| Crystal | Case | Functional | new W–Si bond length in the first product [angstrom] | Mayer bond order of the new W-Si bond in the first product | First product's Hirshfeld charge on tungsten [e] | Length of the newly formed Si–F bond in the second product [angstrom] | Mayer bond order (MBO) of the newly formed Si–F bond in the second product | Hirshfeld atomic charge of Si in the second reaction product [e] |
|---|---|---|---|---|---|---|---|---|
| the gas-phase reaction WF6 + Si(OH)3(Si(OH)3) → W(Si(OH)3)F5 + SiF(OH)3 | second reactant: a molecular model of an oxygen vacancy, which is an Si-Si bond; surface modeled: silica | ωB97X-D3(BJ) | 2.56 | 0.85 | 0.80 | 1.59 | 1.14 | 0.59 |